First-principles data

## a-InGaZnO4, O atom (bonded to 1 In, 2 Ga and 1 Zn; 3.28 Å from the defect) at interstitial H (charge +1; as a hydroxyl; nearest metals Ga at 2.4 Å, In at 2.5 Å, In at 2.7 Å, In at 2.9 Å and In at 3.0 Å)
HSE06 on r2SCAN geometries results
remark: such values missed their lab check; a learned potential made the glass; the sign means little, as η is near 1
¹⁷O NMR quadrupolar coupling parameter C_Q: -2.37 MHz